Simulation summary

Task: estimate the DFT (PBEsol) result for Ni diffusion along the Σ9 (114)[1-10] symmetric tilt grain boundary in bcc W (remark: the same calculation in r2SCAN missed its lab check).
Answer: diffusion barrier of the Ni_WV_W pair along [1-10] 1.97 eV, diffusion barrier of the Ni_WV_W pair along [22-1] 2.96 eV and migration energy of the Ni interstitial or interstitialcy along [1-10] 1.83 eV